DFT results

Formula; Case; Functional; Remark; Binding energy with respect to atomic S (positive = exothermic binding) at EF = EV of amorphous InGaZnO4 [eV]; Sulfur binding energy (positive when bound, relative to the free atom) for a midgap Fermi level in amorphous InGaZnO4 [eV]; Energy released on binding a free S atom, with the Fermi level at the conduction-band minimum of amorphous InGaZnO4 [eV]
missing O atom with S added, near the boundary of amorphous SiO2 on amorphous InGaZnO4 (model 2); depth in a-InGaZnO4 = 0.5 Å, relative to interface 2; DFT-HSE06; "one site in one model; the defect moves or rebonds away from this site; a lower structure may be missing; not checked against measurements"; -1.31; 0.66; 3.28